Simulation summary

[DFT (PBEsol)] SiGeN₂O in P2₁, (100) plane strained biaxially by +2%, remaining dimensions unchanged: direction-averaged hole mass mh (harmonic mean) = 4.132 mₑ, strain-induced change in total energy = 7.901 meV atom⁻¹, direction-averaged in-plane stress σip (positive for tension) = 5.165 GPa
[r²SCAN+D3(BJ)-ATM] cubic SrCl₂: direction-averaged hole mass mh (harmonic mean) = 1.071 mₑ
[PBEsol+U] NiBi₂HfO₆ in R3: direction-averaged hole mass mh (harmonic mean) = 1.206 mₑ, maximum atom-resolved spin moment = 1.739 Bohr magnetons
[r2SCAN meta-GGA] Na₃MgYSe₄ in P4̄3m: direction-averaged hole mass mh (harmonic mean) = 1.280 mₑ
[PBE+D3] La₂S₂Te in I4/mmm: direction-averaged hole mass mh (harmonic mean) = 0.360 mₑ
[r2SCAN meta-GGA] W₃MoO₁₂ in I4mm, at 12 GPa (remark: doubtful): direction-averaged hole mass mh (harmonic mean) = 1.588 mₑ
[PBEsol+D3] CsCl-type CsBr in Pm-3m, at 4 GPa: direction-averaged hole mass mh (harmonic mean) = 0.794 mₑ
[r2SCAN meta-GGA] Cs₂PdI₆ in I4/mmm, under biaxial strain of -1% in the (001) plane (remark: doubtful: the gap is so narrow that the bands may be inverted): direction-averaged hole mass mh (harmonic mean) = 0.942 mₑ
[GFN1-xTB (tight binding)] AlB₃P₄ in P4̄3m, ε_[111] = +4.5%, uniaxial (remark: doubtful: the gap is so narrow that the bands may be inverted): direction-averaged hole mass mh (harmonic mean) = 0.146 mₑ
[DFT (PBE)] Sr₃Zr₂SnO₉ in P4/mmm, at 4 GPa: direction-averaged hole mass mh (harmonic mean) = 1.337 mₑ
[DFT (PBE)] BiSbI₆, freestanding sheet, uniaxial strain of +2% parallel to the shortest primitive vector, no Poisson relaxation (remark: doubtful): direction-averaged hole mass mh (harmonic mean) = 3.135 mₑ
[PBE+D3(BJ)] NaHZnSiO4 in P212121: direction-averaged hole mass mh (harmonic mean) = 2.131 mₑ